Calculated properties

| Crystal | System | Method | Remark | Result |
|---|---|---|---|---|
| InGaZnO$_4$ in a low-density amorphous state at 4.75 g/cm³ | O atom (bonded to 1 Ga and 2 Zn at 1.79 to 1.92 Å), no defects, quench #4 | LAK on r2SCAN geometries | such values missed their lab check; a learned potential made the glass | ¹⁷O C_Q -4.43 MHz |
| amorphous 2:1:1 indium-gallium-zinc oxide | O atom (bonded to 2 In, 1 Ga and 1 Zn; 3.71 Å from the defect) at interstitial H (charge -1; as H on metal; nearest metals In at 1.9 Å, In at 1.9 Å, In at 2.9 Å, Zn at 3.3 Å and Ga at 3.4 Å) | LAK on r2SCAN geometries | such values missed their lab check; a learned potential made the glass; usually not the lowest form at this charge | ¹⁷O C_Q 3.01 MHz |
| amorphous In-Zn-O with In:Zn = 5:1 | O atom (bonded to 4 In at 2.10 to 2.29 Å), no defects, quench #1 | LAK on r2SCAN geometries | such values missed their lab check; a learned potential made the glass | ¹⁷O C_Q -1.89 MHz |
| amorphous 10:1:1 indium-gallium-zinc oxide | O atom (bonded to 3 In; 3.24 Å from the defect) at interstitial H (charge +1; as a hydroxyl; nearest metals In at 2.6 Å, In at 2.7 Å, In at 2.8 Å, Ga at 3.0 Å and In at 3.2 Å) | HSE06 on r2SCAN geometries | such values missed their lab check; a learned potential made the glass | ¹⁷O C_Q 6.56 MHz |
| amorphous 1:3:2 indium-gallium-zinc oxide | O atom (bonded to 2 Ga and 1 Zn; 3.61 Å from the defect) at an O vacancy (charge +2; the missing O was bonded to 1 In, 1 Ga and 1 Zn; nearest metals Zn at 1.7 Å, Ga at 2.0 Å, In at 2.3 Å, Ga at 2.6 Å and Ga at 2.8 Å) | LAK on r2SCAN geometries | such values missed their lab check; a learned potential made the glass | ¹⁷O C_Q 3.95 MHz |
| amorphous 1:1:4 indium-gallium-zinc oxide | O atom (bonded to 1 Ga and 2 Zn; 3.56 Å from the defect) at interstitial H (charge +1; as a hydroxyl; nearest metals Ga at 2.4 Å, Zn at 2.6 Å, In at 2.6 Å, Ga at 3.1 Å and Ga at 3.5 Å) | HSE06 on r2SCAN geometries | such values missed their lab check; a learned potential made the glass | ¹⁷O C_Q 5.37 MHz |
| amorphous 3:2:1 indium-gallium-zinc oxide | O atom (bonded to 4 In; 3.81 Å from the defect) at an O vacancy holding one H (charge +1; as H on metal; the missing O was bonded to 2 In and 2 Ga; nearest metals Ga at 2.1 Å, In at 2.2 Å, In at 2.2 Å, Ga at 2.4 Å and In at 3.5 Å) | r²SCAN | such values missed their lab check; a learned potential made the glass; the sign means little, as η is near 1 | ¹⁷O C_Q -1.95 MHz; asymmetry η$_Q$ of the quadrupole coupling tensor 0.93 |
| amorphous Ga2O3 | O atom (bonded to 3 Ga at 1.85 to 1.94 Å), defect-free, quenched sample 2 | r²SCAN | such values missed their lab check; a learned potential made the glass | ¹⁷O C_Q 5.45 MHz; asymmetry η$_Q$ of the quadrupole coupling tensor 0.33 |